DFT results

With r2SCAN, we obtain for a complex of added oxygen and a trivalent carbon center (back-bonded to three Si) near the interface in SiO2-covered polar-face 4H-SiC (1.0 Å into the 4H-SiC from interface 2, the C face, (000-1), of 4H-SiC against SiO2) (remark: one site in one model; the site was built around H, so may be tight; a lower structure may be missing; not checked against measurements) a reaction energy ΔE for passivation with O2 molecules as the atom reservoir (ΔE < 0 if exothermic, EF at midgap in 4H-SiC) of -1.05 eV and a passivation reaction energy (negative if exothermic) from H2O, releasing H2 (Fermi level at mid-gap of 4H-SiC) of 1.44 eV.

With r2SCAN, we obtain for near-interfacial V_N (O added) in Si3N4/Si(001) (2.1 Å into the amorphous Si3N4 from interface 1) (remark: one site in one model; includes a wider rearrangement of the stack; the defect moves or rebonds away from this site; not checked against measurements) an energy change on passivation, with atoms exchanged with O2 molecules and the Fermi level at the centre of the silicon band gap (negative if energy is released) of -6.24 eV and a passivation reaction energy (negative if exothermic) from H2O, releasing H2, Fermi level at mid-gap of Si of -3.75 eV.

Calculations on an N vacancy with added O near the Al2O3/GaN(0001) interface (6.2 Å into the GaN from interface 2, the N face, (000-1), of GaN against Al2O3) with HSE06 (remark: one site in one model; not checked against measurements) yield a ΔE(passivation) with O2 molecules as the source or sink of atoms, for εF at midgap in GaN (negative values exothermic) of -5.16 eV and a passivation reaction energy (negative if exothermic) from H2O, releasing H2 (Fermi level at mid-gap of GaN) of -2.55 eV.